TaTiN2 (Pmma)
functional: PBEsol
Debye temperature (elastic): 691.1 K

In4GaP4As (Imm2)
functional: GFN1-xTB (tight binding)
Debye temperature (elastic): 260.3 K

monoclinic B2Al2NP3 (C2, monoclinic)
functional: PBEsol
Debye temperature (elastic): 763.4 K

Ga3BNP3 (Amm2)
functional: r2SCAN
Debye temperature (elastic): 573.8 K

tetragonal NbPd2Pt (P4/mmm, tetragonal)
functional: HSE06
Debye temperature (elastic): 314.1 K

marcasite-type FeSe2 (Pnnm), at 4 GPa
functional: PBEsol
Debye temperature (elastic): 499.7 K
expt.: FeSe2 (Pnnm) at ambient pressure: Debye temperature 366 K (calorimetric, near 0 K, from T^3 law)

trigonal MgZn5Te6 (P3m1, trigonal)
functional: PBEsol
Debye temperature (elastic): 213.1 K

monoclinic WTi5 (C2/m, monoclinic)
functional: PBEsol
Debye temperature (elastic): 339.4 K

MgHgZn2S4 (I-42m)
functional: PBEsol
Debye temperature (elastic): 271.6 K

trigonal HgAlSI (P3m1, trigonal)
functional: rVV10
Debye temperature (elastic): 158.7 K

Ti2Pt2GePb (R3m)
functional: PBEsol
Debye temperature (elastic): 277.2 K

AlGe2Sb (I-42d)
functional: PBEsol
Debye temperature (elastic): 296.9 K

orthorhombic Ta5Al (Cmmm, orthorhombic)
functional: HSE06
Debye temperature (elastic): 260.4 K

rhombohedral Mg2In3GaO8 (R-3m, rhombohedral)
functional: PBEsol
Debye temperature (elastic): 478.3 K

Cs2AgI (P4/mmm)
functional: PBEsol
Debye temperature (elastic): 115.5 K

monoclinic Pb2Sn2SeSTe2 (Pm, monoclinic)
functional: PBEsol
Debye temperature (elastic): 208.4 K